{"compound": "Ta2AlC MAX phase", "space_group": "P63/mmc", "system": "(0001) surface", "method": "BEEF-vdW, on RPBE's structures", "adsorption energy of CO by BEEF-vdW [eV]": -2.45}